First-principles data

We ran DFT-PBEsol on the Hg_Ga defect (site 2 of 2) in monoclinic InGa₂Al₃Sb₆ [Cm] (on 1 of 6 sublattice sites) (remark: doubtful) and found that its energy of substitution is 0.73 eV.
We ran SOGGA11 on cubic strontium gallate (SrGa₂O₄) [Fd3̄m] and found that its electron band mass is 0.36 m₀.
When the Li_Cu⁰ defect in orthorhombic KLiCu₂Cl₄ [I222] (32-atom host supercell, chemical potentials taken from the elemental phases) is calculated with PET-OMat-S (machine-learned potential), the E_f is -2.27 eV.
When tetragonal HfNbNi₂Si₄ [P4mm] is calculated with DFT-HSE06 (remark: doubtful), the net spin moment is 0.19 μB/atom.